First-principles data

RbMgMoF₆ in Imma by r2SCAN+U shifted to the HSE06 gap => refractive index at long wavelengths 1.47, electronic permittivity 2.18, refractive index at 589 nm 1.49, birefringence at long wavelengths 0.016, birefringence at 589 nm 0.017, Abbe number 63